DFT results

Crystal & Symmetry & Case & Theory & Remark & Ionization potential [eV] & lab value \\
\hline
AuCu3OS & R3m, no. 160 & (11-20)-oriented surface, 6.6 Å thin film & DFT-PBE & - & 5.2 & - \\
Sb8Se6Te5S & - & isolated sheet & DFT (LDA) & doubtful & 4.7 & - \\
Mg4Se3Te & Cm & (010) surface, 8.6 Å film & HSE06+D3(BJ) & - & 6.7 & - \\
wurtzite MgO & P63mc, no. 186 & (11-20)-oriented surface, 6.6 Å thin film & DFT (r2SCAN) & - & 5.9 & MgO (Fm-3m): ionisation energy 6.7 eV (MIES) \\
Zn3SSe2 & Cmc21, no. 36 & (100)-oriented surface, 5.9 Å thin film & HSE06@PBE & - & 6.8 & - \\
1T-SnSe2 & P-3m1, no. 164 & isolated sheet, layer count 3 & DFT (r2SCAN) & - & 6.2 & - \\
WMoTe4 & C2/m & sheet, 2 layers & PBE0@PBE & - & 5.2 & - \\
MoSBr & F-43m, no. 216 & (001)-oriented surface, 15.1 Å thin film & DFT-PBE & - & 4.9 & - \\
GaAlN2 & R-3m & (11-20) surface, 5.9 Å film & DFT (LDA) & - & 4.9 & - \\
Sb2Te3 & R-3m, no. 166 & isolated sheet, layer count 2 & hybrid DFT (HSE06) & - & 4.8 & - \\
InN & - & (11-20)-oriented surface, 9.0 Å thin film & B3LYP & - & 6.1 & - \\
3R-MoTe2 & R3m, no. 160 & isolated sheet, layer count 3 & HSE06@PBE & doubtful & 4.7 & MoTe2 (P63/mmc): ionisation energy 4.9 eV ((0001) face, photoemission) \\
BN & - & isolated sheet & MS2 & - & 5.9 & - \\
BaSrHfZrO6 & I-4, no. 82 & (100)-oriented surface, 8.8 Å thin film & DFT-PBEsol & - & 5.8 & - \\
Ga2Al2GeO8 & C2/m, no. 12 & (001)-oriented surface, 15.2 Å thin film & WC & - & 6.8 & - \\
CsCNO & Pnma & (100) surface, 11.7 Å film & HSE06@PBE & - & 6.8 & - \\